Computed values

Hg6SSe4Te in P3m1, no. 156 by PET-MAD-S 1.6 (machine-learned potential) -> elastic constant C44 10.98 GPa, Poisson's ratio (Hill average) 0.367, longitudinal speed of sound in a polycrystal 2.866 km/s, transverse speed of sound in a polycrystal 1.313 km/s, elastic Debye temperature 141.6 K
BeMg2S3 in Cc, no. 9 by HSE06 -> calculated smallest direct gap 4.617 eV